Q: What does HSE give for phosphorus at the cadmium position in zinc-blende cadmium sulfide?
A: The transition level above valence band (+3/+1) is 0.96 eV and the transition level below conduction band (+3/+1) is 1.15 eV.

Q: What does dielectric-dependent range-separated hybrid r²SCAN give for Pd replacing one S atom in isolated 1L pentagonal PdS2 (remark: such values missed their lab check)?
A: The transition level above valence band (0/-1) is 2.46 eV, the transition level below conduction band (0/-1) is 0.30 eV and the transition level relative to the vacuum level (0/-1) is -4.07 eV.

Q: What does r²SCAN with HSE06 band edges give for niobium at the gallium position in gallium nitride (remark: less sure for a partly filled d or f shell; the host's gap may be too narrow)?
A: The transition level above valence band (+2/+1) is 2.47 eV, the transition level below conduction band (+2/+1) is 0.75 eV, the transition level above valence band (+1/0) is 3.09 eV and the transition level below conduction band (+1/0) is 0.12 eV.

Task: estimate the r²SCAN result for one N atom replacing one O atom in a-InGaZnO4 at a reduced density of 4.75 g/cm³ (at the oxygen position bound to zinc at 1.95, 2.00 and 2.05 Å and to indium at 2.06 Å before defect formation) (remark: a learned potential made the glass; not checked against measurements, and a related check on crystals missed; one site in one model).
Answer: transition level above valence band (+1/-1) 0.96 eV